r2SCAN on HSE06 geometries run on alpha-alumina (R3̄c, No. 167), pair made of calcium substituting for aluminum and germanium substituting for aluminum (Ca_Al–Ge_Al), charge +2, spin 1, about C1 symmetry, nucleus: O with 4 Al at 1.88 to 2.15 Å and 1 O at 2.13 Å, 7.14 Å from the atom with the most spin finished: ¹⁷O quadrupolar coupling constant CQ = -7.27 MHz, integrated spin magnetization in the atom's Voronoi volume = 0.438 electrons
r2SCAN on HSE06 geometries run on monoclinic hafnium oxide, pair made of scandium substituting for hafnium and an oxygen vacancy defect (Sc_Hf–Vac_O), charge +2, spin 1/2, on the O site with 3 Hf at a mean 2.08 Å, about C1 symmetry, nucleus: O with 2 Hf at 2.04 to 2.16 Å and 1 Sc at 2.10 Å, 2.53 Å from the atom with the most spin finished: ¹⁷O quadrupolar coupling constant CQ = 1.98 MHz, integrated spin magnetization in the atom's Voronoi volume = 0.138 electrons
r2SCAN on HSE06 geometries run on α-quartz silica (P3₂21, No. 154), pair made of hafnium substituting for silicon and a native oxygen interstitial (Hf_Si–Oᵢ), charge +2, spin 1, about C1 symmetry, nucleus: O with 1 Si at 1.62 Å and 1 Hf at 1.93 Å, 2.57 Å from the atom with the most spin finished: ¹⁷O quadrupolar coupling constant CQ = -2.97 MHz, integrated spin magnetization in the atom's Voronoi volume = 0.044 electrons
r2SCAN on HSE06 geometries run on HZO (Pc, No. 7), pair made of nitrogen substituting for oxygen and nitrogen substituting for oxygen (N_O–N_O), polar orthorhombic phase, Hf and Zr in alternate (001) planes, charge -1, spin 1/2, on the O site with 2 Hf and 1 Zr at a mean 2.11 Å and the O site with 2 Hf and 2 Zr at a mean 2.19 Å, about C1 symmetry, nucleus: O with 2 Zr at 2.14 to 2.26 Å and 2 Hf at 2.15 to 2.25 Å, 2.79 Å from the atom with the most spin (remark: this charge is never the stable one) finished: ¹⁷O quadrupolar coupling constant CQ = -1.57 MHz, integrated spin magnetization in the atom's Voronoi volume = 0.026 electrons